Calculated properties

Crystal & Symmetry & System & Theory & Remark & Result \\
\hline
BaCuBiTe3 & P21/m & (010) surface, 8.8 Å film & HLE16 & - & EA 4.02 eV \\
trigonal Mg3Nb6O11 & P-3m1 & Mo(Mg) defect (4-fold site), 1 in 6 & r2SCAN meta-GGA & doubtful: the moment doesn't fit the electron count, so bands are partly filled on this k-mesh & cell spin magnetic moment 2.505 Bohr magnetons; maximum local spin moment 1.270 Bohr magnetons \\
tetragonal Hf2MoPd & P4/mmm & (1 1 0) facet, 4.7 Å film & MS1 & - & electron work function 4.13 eV \\
orthorhombic Cu2GeS2Te & Imm2 & N(S) defect, 1 in 10 & PET-OMAD-S (machine-learned potential) & - & substitutional energy 1.76 eV \\
cubic Ca3InO & Pm-3m & - & r2SCAN meta-GGA & - & E_f -1.58 eV/atom \\
trigonal Ru2CoNi3Al6 & P3m1 & Va(Ni)^0 defect (site 1 of 3), 36-atom cell, from the pure elements & rev-vdW-DF2 & doubtful: it includes the strain energy of another functional's geometry & formation enthalpy 0.80 eV \\
tetragonal HgCd2 & I4/mmm & - & TASK & - & calculated E_gap 0.00 eV \\
cubic MgTaRu2 & Fm-3m & (1 1 0) facet, 6.6 Å film & DFT-LDA & - & electron work function 4.71 eV \\